AlLaSeS (Pm, monoclinic)
functional: HISS
calculated VBM–CBM gap: 0.93 eV

Zn₃Au (Pm-3m, cubic), on the lattice of AuNi3
functional: MS-PBEl
DOS near EF (about ±0.2 eV): 0.178 states/eV per atom
mean Fermi velocity ⟨vF⟩: 14.95 10⁵ m/s

SnSb₂S₂Te₂ (R3m, rhombohedral)
functional: mBJ
calculated VBM–CBM gap: 0.17 eV

Rh₃Ti₅ (P4/mmm, tetragonal)
functional: PBEsol+SOC
DOS near EF (about ±0.2 eV): 0.786 states/eV per atom

InNiZnSc (F-43m, cubic)
functional: DFT (PBEsol)
θD from the mean sound velocity: 317.7 K

ZnRhCa (Imma, orthorhombic)
functional: hybrid DFT (HSE06)
atomic volume: 18.3 Å³/atom

HfGeS₄ (I4₁/a, tetragonal)
functional: DFT (r2SCAN)
atomic volume: 19.4 Å³/atom

Al₄CN₂O (I-42m, tetragonal)
functional: hybrid DFT (HSE06)
calculated smallest valence-to-conduction band gap at the same k-point: 3.625 eV

EuGe2-type BaSi₂, -0.75% biaxial strain in the (10-10) plane
functional: DFT (r2SCAN)
minimum optical phonon frequency ω_min at the Γ point (imaginary modes negative): 140.6 cm-1

Al₄W₃Nb (Pm, monoclinic)
functional: hybrid DFT (HSE06)
minimum optical phonon frequency ω_min at the Γ point (imaginary modes negative): 85.76 cm-1

CdAg₂SiSeTe₃ (Cm, monoclinic)
functional: r²SCAN0+SOC
atomic volume: 29.8 Å³/atom

ZnInScSe₃ (Cmcm, orthorhombic), -1% biaxial strain in the (010) plane
functional: DFT (r2SCAN)
calculated VBM–CBM gap: 1.41 eV

Ba₂SiAl (R3m, rhombohedral), on the lattice of Ba2GaAl
functional: hybrid DFT (HSE06)
calculated VBM–CBM gap: 0.00 eV

YbHgSn (P63mc), +2% biaxial strain in the (0001) plane
functional: DFT (PBEsol)
minimum optical phonon frequency ω_min at the Γ point (imaginary modes negative): 49.47 cm-1

TaKF₆ (R-3m, rhombohedral)
functional: EV93
mean electronic dielectric constant ε∞: 2.103
directionally averaged long-wavelength refractive index: 1.450
birefringence Δn (ne − no): 0.017

Ca₃GeF₂ (Cmcm, orthorhombic)
functional: DFT (PBEsol)
isotropic aggregate VS: 2.925 km/s
θD from the mean sound velocity: 350.5 K

Y₃ZnN (Pm-3m, cubic)
functional: HSEsol
calculated VBM–CBM gap: 0.00 eV

ordered MgSiP₀.₅Sb₁.₅ (C2, monoclinic)
functional: HSEsol
atomic volume: 26.9 Å³/atom

VNbHfN₃ (P312, trigonal)
functional: DFT (PBEsol)
elastic stiffness c13: 180.9 GPa
elastic stiffness c33: 684.7 GPa
elastic stiffness c44: 197.4 GPa
maximum site-projected spin moment: 0.549 μB
VRH Poisson's ratio: 0.256
longitudinal wave velocity of the polycrystalline aggregate: 7.322 km/s

Al₃As₂Sb (Cmc2₁, orthorhombic)
functional: PET-OMAD-S (machine-learned potential)
minimum optical phonon frequency ω_min at the Γ point (imaginary modes negative): 44.74 cm-1
directionally averaged lattice thermal conductivity κL at room temperature: 24.16 W/(m·K)
average lattice thermal conductivity of the isotopically pure crystal at room temperature: 24.39 W/(m·K)

AlGa2PSb2 (I-4m2)
functional: SevenNet-l3i5 (machine-learned potential)
isotropic shear modulus μ (Hill approximation): 26.41 GPa
Hill-averaged Young's modulus: 68.75 GPa
elastic stiffness c11: 94.32 GPa
elastic stiffness c12: 34.31 GPa
elastic stiffness c13: 44.96 GPa
elastic stiffness c33: 82.69 GPa

SnAgAu (Imm2, orthorhombic)
functional: r²SCAN+SOC
E_f: -0.04 eV/atom

Zn₂CdS₂Te (P3m1, trigonal)
functional: DFT (LDA)
atomic volume: 23.4 Å³/atom

AuScMg₂ (P4mm, tetragonal)
functional: PET-OMat-S (machine-learned potential)
isotropic shear modulus μ (Hill approximation): 28.61 GPa
Hill-averaged Young's modulus: 73.43 GPa
elastic stiffness c11: 82.29 GPa
elastic stiffness c12: 48.95 GPa
elastic stiffness c13: 46.74 GPa
elastic stiffness c33: 64.57 GPa